DFT results

| Crystal | Method | Remark | log10 of the reverse rate coefficient in s⁻¹ per surface site at 300 °C, for unit coverages of the reacting species |
|---|---|---|---|
| Rh(CH3C(O)CHC(CH2)O)(CO)2* → Rh(CO)2* + CH3C(O)CHC(CH2)O* on Rh(111) | harmonic transition-state theory on r2SCAN+rVV10//rev-vdW-DF2 | the same calculation in rev-vdW-DF2 missed its lab check on barriers; a ligand is bound by another atom than usual; DFT didn't follow the whole path; the slab's lower magnetic state isn't used | 6.6 |
| reaction MoCp(CO)(NO)* → MoCp(NO)* + CO* on Mo(111) | harmonic transition-state theory on r2SCAN+rVV10//rev-vdW-DF2 | the same calculation in rev-vdW-DF2 missed its lab check on barriers; further bonds break past the saddle | 12.7 |